Simulation summary

When CaZnO₂ in Pmmn, no. 59 (+2.4% (001) biaxial strain, out-of-plane dimension fixed) is calculated with HSE06@PBE, the computed band gap is 3.89 eV.
When BaCu₄P₂ in R-3m, no. 166 is calculated with DFT (PBEsol), the volume is 16.1 Å³ per atom.
We ran DFT (PBEsol) on RbMnS2 in I-4m2 (remark: not the ground state) and found that its bulk modulus is 37 GPa.
We ran DFT (PBEsol) on Ir₇Sn in Fm-3m, no. 225 (fixed Pt₇Sn cell) and found that its bulk modulus is 247 GPa.
We ran PET-OMat-S (machine-learned potential) on ordered InP₀.₂₅Sb₀.₇₅ in R3m, no. 160 (-2.25% [0001] uniaxial strain, lateral dimensions fixed) and found that its energy relative to the unstrained cell is 4.600 meV/atom and its uniaxial stress, positive in tension is -1.911 GPa.
When Ni₂Co₅Cu in Cmmm, no. 65 is calculated with DFT (PBEsol), the computed band gap is 0.00 eV.
We ran PBEsol+D3(BJ)-ATM on Sr₃Ta₂TiO₉ in P-3m1, no. 164 ([11-20] axis strained uniaxially by -0.8%) and found that its volume is 12.4 Å³ per atom.
We ran DFT (PBEsol) on NaCuSe in Cmme, no. 67 and found that its bulk modulus is 24 GPa.